| Formula | Space group | Theory | Theoretical energy gap [eV] |
|---|---|---|---|
| trigonal TiNbSSe₃ | P3m1 | HISS | 0.00 |
| GaAlN2 | P3m1 | GW (G₀W₀@PBE) | 4.29 |